{"compound": "Ca2VO4", "space_group": "Pbam, no. 55", "method": "r2SCAN+U shifted to the HSE06 gap", "refractive index extrapolated to infinite wavelength": 2.04, "electronic contribution to the dielectric constant": 4.15, "589 nm refractive index": 2.09, "Δn (long-wavelength limit)": 0.102, "589 nm birefringence": 0.114, "Abbe number": 26}
{"compound": "ZnAlMoO4", "space_group": "Cmcm, no. 63", "method": "r2SCAN+U", "modulus of rigidity (G) [GPa]": 65.3, "Young's modulus [GPa]": 176, "Poisson's ratio": 0.34, "volumetric mass density [g/cc]": 5.31, "modulus of hydrostatic compression [GPa]": 185, "A^U": 0.87}
{"compound": "Cs2PbCd2Te4", "space_group": "C2/m, no. 12", "method": "r2SCAN+rVV10", "Cd–Te nearest-neighbor distance [angstrom]": 2.76, "Pb–Te nearest-neighbor distance [angstrom]": 3.27, "Cs–Te nearest-neighbor distance [angstrom]": 3.86}
{"compound": "lithium aluminum molybdate", "space_group": "P-1, no. 2", "method": "GW (G0W0 from r2SCAN)", "computed Eg [eV]": 6.3}
{"compound": "Sr3CaPa2N6", "space_group": "C2/m, no. 12", "method": "r2SCAN meta-GGA", "volume [Å3/atom]": 17}
{"compound": "Y2TiRh5B2", "space_group": "P4/mbm, no. 127", "method": "r2SCAN meta-GGA", "volume [Å3/atom]": 14}
{"compound": "manganese antimonide", "space_group": "Pmma, no. 51", "method": "r2SCAN meta-GGA", "n(Mn 3d) per atom summed over filled states": 5.6, "EF-referenced center of mass of the occupied Mn 3d partial DOS [eV]": -3.29, "n(Sb 5s) per atom summed over filled states": 1.8, "EF-referenced center of mass of the occupied Sb 5s partial DOS [eV]": -9.47, "n(Sb 5p) per atom summed over filled states": 3.7, "EF-referenced center of mass of the occupied Sb 5p partial DOS [eV]": -3.09}
{"compound": "BaGe", "space_group": "I41/amd", "method": "r2SCAN meta-GGA", "reflectivity (450 nm) [%]": 47, "reflectivity (550 nm) [%]": 39, "reflectivity (633 nm) [%]": 42, "reflectivity (650 nm) [%]": 43}
{"compound": "Rh2CrSi", "space_group": "I4/mmm, no. 139", "method": "r2SCAN meta-GGA", "average QTAIM charge of Rh [e]": -0.69, "average QTAIM charge of Cr [e]": 0.99, "average QTAIM charge of Si [e]": 0.38}
{"compound": "Ba2ScPuS6", "space_group": "P21/c, no. 14", "method": "r2SCAN+rVV10", "computed Eg^dir [eV]": 0.71, "computed SOC-corrected band gap [eV]": 0.75}
{"compound": "CaPb3Cl4F4", "space_group": "P4mm, no. 99", "method": "r2SCAN shifted to the HSE06 gap with spin–orbit coupling", "refractive index extrapolated to infinite wavelength": 2.03, "electronic contribution to the dielectric constant": 4.11, "589 nm refractive index": 2.09, "Δn (long-wavelength limit)": 0.091, "589 nm birefringence": 0.106, "Abbe number": 24}
{"compound": "Rb3PaPu2Se6", "space_group": "C2/m, no. 12", "method": "r2SCAN+rVV10", "n(Pu 5f) per atom summed over filled states": 5.5, "EF-referenced center of mass of the occupied Pu 5f partial DOS [eV]": -0.90, "n(Se 4p) per atom summed over filled states": 4.7, "EF-referenced center of mass of the occupied Se 4p partial DOS [eV]": -3.57}